First-principles data

formula; case; functional; remark; initial-state O 1s binding-energy shift (relative to its element's mean in the defect-free film) [eV]; initial-state O 1s binding-energy shift (relative to the same atom without the defect) [eV]
amorphous InGaZnO₄; "O atom (bonded to 2 Ga and 2 Zn; 2.97 Å from the defect) at an O vacancy (charge +2; the missing O was bonded to 2 In and 2 Zn; nearest metals Zn at 2.1 Å, In at 2.3 Å, In at 2.4 Å, Zn at 2.6 Å and Ga at 3.2 Å)"; r²SCAN; "not checked against measurements; a learned potential made the glass; without the cell's charged background, about 0.2 eV higher per unit of positive charge; with the core hole its sign may differ"; 0.24; 0.14